DFT results

Formula & Symmetry & System & Functional & Remark & Surface energy σ [J/m^2] \\
\hline
CaZn3O4 & Amm2 & (010) surface, 7.8 Å film & PBEsol+D3(BJ) & doubtful: it includes the strain energy of another functional's geometry & 2.60 \\
InGaAlSb3 & Imm2 & (100) surface, 4.4 Å film & PET-OMat-S (machine-learned potential) & - & 0.37 \\
(010) CrB-type ZrSi surface & - & 4.9 Å thick film & DFT-PBE & doubtful: it includes the strain energy of another functional's geometry & 1.79 \\
(010) B$_2$NAs surface & C2/m & 6.6 Å thick film & DFT-PBEsol & - & 0.63 \\